DFT-r2SCAN gives Zr substituting for Th in ThPdSn [F-43m] (1 in 8) a computed largest energy gap near the Fermi level of 0.442 eV and a computed HOMO-LUMO gap of 0.442 eV.
DFT-PBE predicts that a vanadium substitutional on Zr (next to 6 O) in Zr2O3Se [Pmm2, #25] (site fraction 1/8) has a computed largest energy gap near the Fermi level of 1.267 eV and a computed HOMO-LUMO gap of 0.101 eV.